Simulation summary

Within r²SCAN, Zn8SSe7 in P3m1 is found to have a theoretical band-gap energy of 1.93 eV.